[PW91] GeSnSiN4 (Cm) (remark: doubtful: it includes the strain energy of another functional's geometry): mixing energy relative to GeSi2N4 and GeSn2N4 in the R3m structure = 60.65 meV atom⁻¹